Computed values

Calculations on ordered Hg0.5Zn0.5SnO3 (space group R3) with PBEsol (remark: doubtful) yield a hole effective mass (harmonic mean over directions) of 2.871 m₀. Calculations on Rb5AgTe3 (space group P-62m) (at 4 GPa) with r2SCAN yield a hole effective mass (harmonic mean over directions) of 0.921 m₀. With PBEsol, we obtain for ordered Sn0.2Si0.8C (space group I-4) a hole effective mass (harmonic mean over directions) of 0.478 m₀, a shear modulus (VRH average) of 159.9 GPa, a Young's modulus (Voigt–Reuss–Hill average) of 379.6 GPa, an elastic modulus C11 of 382.4 GPa and an elastic modulus C12 of 93.13 GPa. With GLLB-SC, we obtain for GeSi3O8 (space group C2) (-0.5% uniaxial strain along [010]) a hole effective mass (harmonic mean over directions) of 2.835 m₀.